Calculated properties

We ran r2SCAN+D3(BJ) on a substitutional Si impurity at the Ge site (Si$_{Ge}$) in chalcopyrite As$_{2}$GeZn (1 in 10) and found that its theoretical max. energy gap near E$_{F}$ is 0.808 eV and its theoretical energy separation between the highest filled and lowest empty states is 0.808 eV. Measurements on undoped As2GeZn (I-42d) find a band gap of 1.15 eV.

We ran HSE06 on a film with its surfaces parallel to the (100) planes of GeSbV (about 7 Å thick (on the ordered crystal's own axes), with Nb for the outermost V) (remark: doubtful) and found that its vacuum work function is 4.21 eV.

When a neutral Cu-site vacancy (V$_{Cu}$) in CuPd in R$\bar{3}$m (32-atom cell, Pd-rich) is calculated with HSE06 (remark: doubtful: it includes the strain energy of another functional's geometry), the E$_{f}$ is 0.91 eV.

When Bi substituting for Mg in AlB2-type MgB2 in P6/mmm (4.17% Bi) is calculated with PBEsol, the density of states within about 0.4 eV of the Fermi energy is 0.226 states/eV per atom.

When a neutral Au self-interstitial (Au$_{i}$) in AuCu$_{2}$Sn$_{3}$ in P$\bar{3}$m1 (36-atom cell, from the pure elements) is calculated with SevenNet-0 (machine-learned potential), the E$_{f}$ is 0.17 eV.

When a substitutional Li impurity at the Ge site (Li$_{Ge}$) in GeO$_{8}$Zr$_{3}$ in I$\bar{4}$2m (1 in 4) is calculated with HISS, the theoretical max. energy gap near E$_{F}$ is 3.722 eV, the theoretical energy separation between the highest filled and lowest empty states is 0.300 eV, the total spin magnetic moment of the cell is 3 Bohr magnetons and the largest local spin magnetic moment μ$_{spin}$ is 0.606 Bohr magnetons.

We ran HSE06 on a substitutional Au impurity at the Pt site (Au$_{Pt}$) in Mg$_{2}$PtSiSr in I4mm (1 in 5) and found that its substitution energy is 0.66 eV.

When a substitutional Zn impurity at the Cu site (Zn$_{Cu}$) in CuS$_{4}$Sn$_{2}$ in I4$_{1}$/amd (1 in 4) is calculated with PBEsol, the a is 7.503 angstrom, the c-axis length is 10.54 angstrom, the average nearest-neighbor distance at the 4-coordinate dopant site is 2.325 angstrom and the per-atom volume change ΔV/V$_{0}$ is 1.733 %.